First-principles data

Formula, Symmetry, System, Method, Remark, Result
monoclinic In3Ga5P2As6, Cm, -, hybrid DFT (HSE06), -, calculated widest gap near the Fermi level 0.646 eV; calculated gap between filled and empty levels 0.646 eV
ZrTaIr2, P4/mmm, "(110) surface, 10.5 Å film", hybrid DFT (HSE06), -, work function 4.18 eV
trigonal Hf2NiCu3Al2, P3m1, -, r²SCAN+rVV10, -, density of states within about 0.2 eV of the Fermi level 0.370 states/eV per atom
monoclinic Bi2Te2S, C2/m, -, PET-OMAD-S+D3(BJ) (machine-learned potential), -, bulk modulus 46 GPa
tetragonal ordered Cs0.5Rb0.5H, P4/mmm, "Ba dopant on a Cs site (Ba_Cs), site fraction 1/8", r²SCAN+rVV10, -, calculated widest gap near the Fermi level 2.759 eV; calculated gap between filled and empty levels 0.000 eV
trigonal Mg2Ti4CN, P-3m1, -, SOGGA, -, density of states within about 0.2 eV of the Fermi level 0.720 states/eV per atom
monoclinic Hf2CoSi2(010) slab, C2/m, slab thickness = 5.8 Å, EV93, -, work function 3.82 eV
Ca3PdZn8, C2/m, "(100) surface, 4.4 Å film", optB88-vdW, doubtful: it includes the strain energy of another functional's geometry, surface energy 1.26 J/m²
CoCu3Al5, I-4m2, "(100) surface, 4.0 Å film", hybrid DFT (HSE06), doubtful, work function 4.51 eV
Ti2Pd2Ag, -, "slab model of the (100) surface, ≈15-Å-thick layer with the outermost Pd substituted by Cu, indices in the ordered crystal's lattice basis", DFT (r2SCAN), -, magnetic moment 0.25 μB per atom
monoclinic La2Pd5PtGa, Cm, -, MACE-MPA-0 (machine-learned potential), -, transverse speed of sound in a polycrystal 1.817 km/s; elastic Debye temperature 226.0 K
RbKMg2Sb2, P4mm, -, DFT (PBEsol), -, volume 32.4 Å³ per atom